Calculated properties

Formula & Case & Functional & Remark & Shortest bond length Si-O [Å] & Longest bond length Si-O [Å] & Bond length Si-O (to the adsorbate) [Å] \\
\hline
low quartz SiO$_2$(10$\bar{1}$0) with 7.6 vicinal hydroxyls per nm² & surface Si atom (bonded to 3 O, and to O of the adsorbate; 1.2 Å below the adsorbate-free surface's top heavy atom) beside adsorbed atomic O, θ = 0.76 nm⁻² & r2SCAN+rVV10 & at best metastable, as a reacted form is lower; a bond of the surface opens & 1.61 & 1.62 & 1.66 \\